Calculated properties

1. Ca3Ag2 [P-3m1]: optPBE-vdW density of electronic states g(E) within roughly 0.2 eV on either side of the Fermi level 0.832 states/eV per atom
2. A15 Nb₃Si [Pm3̄n, no. 223], +3% (001) biaxial strain: mBEEF density of electronic states g(E) within roughly 0.2 eV on either side of the Fermi level 1.201 states/eV per atom, energy relative to the unstrained structure 28.39 meV/atom, avg. in-plane stress (+ = tension) 9.292 GPa
3. AlRhRuNb [I4̄m2, no. 119]: DFT-LDA density of electronic states g(E) within roughly 0.2 eV on either side of the Fermi level 0.389 states/eV per atom, ⟨vF⟩ 5.181 10⁵ m/s
4. ZnCs₃F₆ [P1̄, no. 2]: GGA-PBEsol density of electronic states g(E) within roughly 0.2 eV on either side of the Fermi level 0.704 states/eV per atom
5. SnCo [P6₃/mmc, no. 194]: rVV10 density of electronic states g(E) within roughly 0.2 eV on either side of the Fermi level 1.021 states/eV per atom, ⟨vF⟩ 3.103 10⁵ m/s
6. PbAuCs₂F₆ [Fm3̄m, no. 225]: GGA-PBEsol density of electronic states g(E) within roughly 0.2 eV on either side of the Fermi level 0.183 states/eV per atom, single-crystal elastic constant C11 39.99 GPa, single-crystal elastic constant C12 62.30 GPa, single-crystal elastic constant C44 9.65 GPa
7. Ga2AlPSb2 [I-4m2], on the lattice of Ga2AlAsSb2: GGA-PBEsol density of electronic states g(E) within roughly 0.2 eV on either side of the Fermi level 0.387 states/eV per atom
8. GaIr₂YCa [Imm2, no. 44]: optB88-vdW density of electronic states g(E) within roughly 0.2 eV on either side of the Fermi level 0.542 states/eV per atom
9. NiRu [P4/mmm], on the lattice of NiPt: TM density of electronic states g(E) within roughly 0.2 eV on either side of the Fermi level 1.350 states/eV per atom, ⟨vF⟩ 3.850 10⁵ m/s, max. atomic spin moment ms 0.000 μB
10. MoNbTe₄ [P6̄m2, no. 187]: rVV10 density of electronic states g(E) within roughly 0.2 eV on either side of the Fermi level 0.581 states/eV per atom
11. Ga₂InN₂As [P3m1, no. 156], under an applied pressure of 5 GPa: GGA-PBEsol density of electronic states g(E) within roughly 0.2 eV on either side of the Fermi level 0.099 states/eV per atom
12. AgScY₂ [P4mm, no. 99], lattice parameters set to Y₂ScZn values: GGA-PBEsol density of electronic states g(E) within roughly 0.2 eV on either side of the Fermi level 1.460 states/eV per atom, ⟨vF⟩ 2.285 10⁵ m/s, free-carrier plasma energy averaged over all directions 3.357 eV, Drude ħω_p (ab-plane component) 3.706 eV, Drude plasma frequency for light polarized along c 2.516 eV, direction-averaged resistivity scaling figure of merit (ρ0λ) 12.62 10⁻¹⁶ Ω m²
13. AlTiC [P4/nmm, no. 129]: HSE density of electronic states g(E) within roughly 0.2 eV on either side of the Fermi level 0.386 states/eV per atom
14. copper(II) sulphide [Pmmn, no. 59]: r²SCAN+D3(BJ) density of electronic states g(E) within roughly 0.2 eV on either side of the Fermi level 0.895 states/eV per atom, ⟨vF⟩ 3.526 10⁵ m/s
15. Sn2GeSi [P3m1], +1.5% biaxial strain in the (11-20) plane: HSE12s density of electronic states g(E) within roughly 0.2 eV on either side of the Fermi level 0.143 states/eV per atom
16. BaSrFe2O6 [Fm-3m]: PBEsol+SOC density of electronic states g(E) within roughly 0.2 eV on either side of the Fermi level 0.226 states/eV per atom, max. atomic spin moment ms 2.785 μB, largest absolute orbital contribution to an atom's magnetic moment 0.025 μB